According to SevenNet-0 (machine-learned potential), Au5PdSn6 [P-3m1] has a shear modulus (Hill average) of 8.83 GPa, a Young's modulus (Hill average) of 25.40 GPa, an elastic constant C11 of 76.34 GPa, an elastic constant C12 of 66.47 GPa, an elastic constant C13 of 62.44 GPa and an elastic constant C33 of 95.30 GPa.